amorphous Al2O3 with 7.2 OH per nm², reaction [C2H3O2]* + Hf(NMe2)4 → NMe2* + [C2H3O2]Hf(NMe2)3* (Hf(NMe2)4 = tetrakis(dimethylamido)hafnium) at a full inhibitor layer of acetic acid (bound by AcOH + OH* → C2H3O2* + H2O; 5.4 per nm²), less one molecule per cell,, 1.11 nm² cell, gas at 10 Pa | transition-state theory on ωB97M-V//r2SCAN+rVV10 (remark: not checked against measurements; one patch of a glass that a learned potential made; the reference layer relaxed to a lower form; the slab has a lower form; with estimated vibrations) | Arrhenius activation energy of the reaction from the adsorbed state (250 °C): 1.60 eV | log10 of the rate constant of the reaction from the adsorbed state in s⁻¹ (250 °C): -2.3 | log10 of the forward rate per site in s⁻¹, ignoring the reverse reaction (250 °C): -11.4
wurtzite Ga0.75Sc0.25N alloyed with B at 4.17% of the cation sites, stress-free, one quasi-random Ga34Sc12B2N48 cell | DFT-r2SCAN (remark: not checked against measurements) | electromechanical coupling kt²: 5.5 %
monoclinic hafnium oxide in P2_1/c, titanium substitutional on hafnium, charge +1, spin 1/2, about C1 symmetry, nucleus: O with 3 Hf at 2.03 to 2.18 Å, 2.76 Å from the atom with the most spin | r2SCAN on HSE06 geometries (remark: the sign means little, as η is near 1) | quadrupole coupling eQVzz/h of ¹⁷O: -1.36 MHz
Ga0.75Sc0.25N:Al (16.7 cat%), layered hexagonal structure with the layers fixed flat, stress-free, one quasi-random Ga28Sc12Al8N48 cell | DFT-r2SCAN (remark: not checked against measurements) | energy relative to the wurtzite phase: 248.1 meV per formula unit
Ni adatom on suspended graphene with a V_4 vacancy (a C atom plus its three nearest neighbours) | rev-vdW-DF2 on r2SCAN+rVV10 geometries (remark: the same calculation in r2SCAN+rVV10 missed its lab check) | binding energy (at its deepest site, against the free atom, positive if bound): 4.27 eV | energy relative to an adatom on the pristine sheet (at its deepest site): -2.76 eV
atomic H adsorbed on Al/Ni-terminated NiAl(110) precovered with 3.7 (Cp) per nm², 1.64 nm² cell | RPBE//rev-vdW-DF2 (remark: the same calculation in rev-vdW-DF2 missed its lab check on clean surfaces) | formation energy (against H2(g)): -0.13 eV
AlN(10-10) with NH2 on every surface Al and H on every surface N, one per atom, reaction N-H* + ZnEt2 → N-ZnEt* + C2H6 (first ligand exchange), 0.93 nm² cell | ωB97M-V//r2SCAN+rVV10 (remark: not checked against measurements) | adsorption energy before reaction (negative if bound): -0.77 eV | reaction energy (from the separated reactants to the separated products): -1.53 eV | reaction energy (from the separated reactants to the separated products, at the best site found): -1.60 eV | reaction energy (from the separated reactants to the adsorbed products, before desorption): -1.84 eV | desorption energy of the gaseous product: 0.31 eV
otherwise H-covered Si(001)-2×1 with rebonded SB steps, reaction Si2H5* + H* → SiH2* + SiH4(g) (elimination from an adsorbed fragment; the group's SiH3 leaves with the other site's H) at two neighbouring rebonded atoms at a step's foot (Si-Si2H5 and Si-H), 4.73 nm² cell | HSE06-D3(BJ)//r2SCAN+rVV10 with a ωB97M-V cluster correction (remark: not checked against measurements) | reaction energy (to the separated products): 1.34 eV | reaction energy (to the adsorbed products, before desorption): 1.04 eV | desorption energy of the gaseous product: 0.30 eV
cubic palladium (Pd) in Fm-3m, intrinsic SF on (111), under 3% tensile strain along the plane's normal, counting the work against that constant stress | LDA on r2SCAN geometries (remark: not checked against measurements) | fault energy: 149 mJ/m²
GaMe3 adsorbed on fluorinated bixbyite In2O3(111), with 3.4 bridging F per nm², coverage 0.56 per nm², intact | r2SCAN+rVV10 (remark: at best metastable, as a reacted form is lower in r2SCAN+rVV10) | net Bader charge on the adsorbate: 0.10 e | vacuum level shift on adsorption: -0.14 eV
gaseous BMe(AsH3), name: (arsine)(methyl)boron | ωB97M-V//ωB97X-D3(BJ) (remark: a ground state's spin is unsure) | change in the cation's energy on relaxing from the neutral's geometry: -1.36 eV
gas-phase reaction ZnMe(OEt) → ZnMe(OH) + C2H4 | CCSD(T)//PBE0-D3(BJ) (remark: not checked against measurements) | activation enthalpy at 298 K (one step): 254.0 kJ/mol
α-quartz SiO2 in P3221, interstitial Si, net spin 0 μB at charge +2 and 1 μB at charge +1, in a metastable form at charge +2 | DD-r2SCAN (remark: such values missed their lab check) | vertical emission energy if radiative (electron capture at charge +2): 2.54 eV | vertical photoionization energy (electron release from charge +1): 7.87 eV | vertical emission energy if radiative (hole capture at charge +1): 2.71 eV | vertical photoionization energy (hole release from charge +2): 8.04 eV
cubic boron nitride, zinc substitutional on boron, charge +1, 2 unpaired electrons, no free-carrier scattering, 1e20 defects/cm³, 300 K, relaxation-time approximation | HSE06 (partly with r2SCAN force constants) + T-matrix and Boltzmann transport (remark: the same calculation in r2SCAN missed its lab check on dopants that give free carriers; the defect's scattering is probably a little low; leaves out scattering by the defect's spin or reorientation; rough, as its spin state depends on the k-points) | phonon frequency (below which 50% of the heat is carried): 11 THz | phonon mean free path (below which 50% of the heat is carried): 90 nm
Ga2O3 with an amorphous structure, mean spectrum of 32 random O atoms, defect-free, 1 eV broadening, energy scale calibrated to ZnO's measured peak | LAK with a full core hole on r2SCAN geometries (remark: such values missed their lab check; a learned potential made the glass) | onset of the O K-edge absorption (where the cross-section reaches 0.25 Mb): 532.80 eV | centroid of the O K-edge absorption (over 528 to 548 eV): 538.93 eV | peak energy of the O K-edge absorption (the only peak): 534.5 eV
tetragonal niobium trialuminide (Al3Nb) in I4/mmm, randomly distributed Nb vacancies, D022 structure, 12.0 per 100 lattice sites, or 48% of the Nb sites, atoms at rest, averaged over directions | r2SCAN + Kubo-Greenwood on PBEsol geometries (remark: not checked against measurements; unreliable and perhaps mostly an artifact, as the method gives even the perfect crystal a sizable resistivity; the host has few or slow carriers, so it may be off severalfold; a cell changed shape, which a film might not allow) | residual resistivity: 176 μΩ cm | residual resistivity per defect concentration: 15 μΩ cm per % of sites